Hg3Mn2Se2Te3 (C2/m, No. 12) was studied in PET-OMat-S (machine-learned potential), where its V/N equals 26 Å^3/atom.
Al7PBi2Sb4 (R3m, No. 160) was studied in PBEsol, where its V/N equals 29 Å^3/atom.
Li2CdSiS2Se2 (Fmm2) was studied in HSE06, where its energy at which optical absorption first reaches 10 per micrometre equals 4.100 eV, its reflectivity at 589 nm equals 15.39 %, its real refractive index (589 nm) equals 2.291, its imaginary part of the refractive index at 589 nm equals 0.000, its real refractive index (193 nm) equals 2.381 and its imaginary part of the refractive index at 193 nm equals 1.321.
Within LDA, beta-tungsten disilicide (+1% [0001] uniaxial strain) is found to have a strain energy per atom of 1.372 meV atom⁻¹ and a σ (uniaxial, tension positive) of 3.549 GPa.
Within WC, Ni5Si (C2/m) (remark: doubtful: it includes the strain energy of another functional's geometry) is found to have an E_f of -0.3 eV atom⁻¹.
C30H18 (P2_1/c, No. 14) was studied in r²SCAN+rVV10, where its directionally averaged hole effective mass (harmonic mean) equals 1.488 m_e.
Within rev-vdW-DF2, VClBr3 (Pmn2_1, No. 31) is found to have a V/N of 32 Å^3/atom.
Within HISS, MgAt2 (I-42d) (remark: without LO-TO splitting) is found to have a maximum zone-center phonon frequency (no LO-TO splitting) of 252 cm⁻¹.
GdPdSn (P-62m) (on the lattice of GdPdAl) was studied in PBEsol, where its average nearest-neighbour interatomic distance equals 2.783 Å and its average distance from the Sn site to its 12 nearest neighbors equals 3.033 Å.
Within r2SCAN, Ir4MnMo3 (Cmmm, No. 65) (same cell size and shape as V3MnIr4) is found to have an average nearest-neighbour interatomic distance of 2.629 Å and an average distance from the Mo site to its 12 nearest neighbors of 2.696 Å.
TaNbTe4 (R3m) was studied in optB86b-vdW, where its calculated VBM–CBM gap equals 0.0 eV.
Rb2LiI3Br6 (C2/m) was studied in CAM-B3LYP, where its calculated VBM–CBM gap equals 5.9 eV.
Zn3CoMg2 (R-3m, No. 166) was studied in MACE-MPA-0 (machine-learned potential), where its bulk elastic modulus equals 77 GPa.
Within r2SCAN, Au2In4Sn (I4mm) (-2.4% uniaxial strain along [001]) is found to have a cell parameter a of 3.338 Å, a lattice parameter c of 29.24 Å, a density ρ of 9.905 g/cm³, an average nearest-neighbour interatomic distance of 3.031 Å, a d_min(In–first shell) of 2.974 Å and a maximum first-shell bond length around indium of 3.667 Å.
Within AK13, Pb3MgS4 (C2/m, No. 12) ((001) in-plane biaxial strain of +2%) is found to have a directionally averaged hole effective mass (harmonic mean) of 0.363 m_e.
ScAlO3 perovskite (Pnma) was studied in r2SCAN, where its energy at which optical absorption first reaches 10 per micrometre equals 5.723 eV, its reflectivity at 589 nm equals 11.89 %, its real refractive index (589 nm) equals 2.053, its imaginary part of the refractive index at 589 nm equals 0.000, its real refractive index (193 nm) equals 2.888 and its imaginary part of the refractive index at 193 nm equals 0.996.